First-principles data

Cr₅MnSi₂ (space group #115) was studied in r²SCAN+rVV10, where its density of electronic states g(E) within roughly 0.4 eV on either side of the Fermi level equals 0.711 states/eV per atom.